At the SevenNet-0 (machine-learned potential) level, ordered W0.75Mo0.25O3 (P4/mmm, No. 123) ((001) in-plane biaxial strain of +0.5%) shows an energy relative to the unstrained cell of 1.317 meV/atom and a mean in-plane stress, positive in tension of 2.898 GPa.

According to PET-MAD-S 1.6 (machine-learned potential), Ru ((0001) in-plane biaxial strain of +2.25%) has an energy relative to the unstrained cell of 22.23 meV/atom and a mean in-plane stress, positive in tension of 11.31 GPa.

At the DFT (PBE) level, antiperovskite Na3OCl (+2% (001) biaxial strain, out-of-plane dimension fixed) shows an energy relative to the unstrained cell of 3.621 meV/atom and a mean in-plane stress, positive in tension of 1.450 GPa.

According to SevenNet-l3i5 (machine-learned potential), TaW3Si8 (Pmmm, No. 47) ((001) in-plane biaxial strain of +3%) has an energy relative to the unstrained cell of 31.67 meV/atom and a mean in-plane stress, positive in tension of 11.69 GPa.

According to DFT (PBE), GeSiN2O (P21, No. 4) (uniaxial strain ε = +2% along [010]) has an energy relative to the unstrained cell of 3.956 meV/atom and a uniaxial stress, positive in tension of 5.130 GPa.

According to DFT (PBE), linnaeite (Co3S4) (+1.5% (001) biaxial strain, out-of-plane dimension fixed) (remark: doubtful) has an energy relative to the unstrained cell of 5.485 meV/atom.

According to SevenNet-0 (machine-learned potential), HfTi2Nb2N5 (R3m, No. 160) (uniaxial strain ε = -2% along [11-20]) has an energy relative to the unstrained cell of 2.380 meV/atom and a uniaxial stress, positive in tension of -3.541 GPa.

At the PET-OMat-S+D3(BJ) (machine-learned potential) level, Zn3InGaO6 (R3m) (+3.6% uniaxial strain along [1-100]) shows an energy relative to the unstrained cell of 6.634 meV/atom and a uniaxial stress, positive in tension of 4.997 GPa.

According to DFT-LDA, LiIO3 (P63) (+3% uniaxial strain along [0001]) has an energy relative to the unstrained cell of 2.051 meV/atom and a uniaxial stress, positive in tension of 1.865 GPa.

At the GFN1-xTB (tight binding) level, ordered WS1.75Se0.25 (P3m1, No. 156) (uniaxial strain ε = +1.6% along [1-100]) shows an energy relative to the unstrained cell of 2.569 meV/atom and a uniaxial stress, positive in tension of 2.934 GPa.

At the MACE-MPA-0+D3(BJ) (machine-learned potential) level, GaVC2 (P3m1) (-0.75% uniaxial strain along [0001]) shows an energy relative to the unstrained cell of 0.365 meV/atom and a uniaxial stress, positive in tension of -1.317 GPa.

According to rigid-ion Morse (force field), ordered Ba0.5Sr0.5TiO3 (I4mm, No. 107) (uniaxial strain ε = +2% along [100]) (remark: doubtful) has an energy relative to the unstrained cell of 3.618 meV/atom and a uniaxial stress, positive in tension of 4.569 GPa.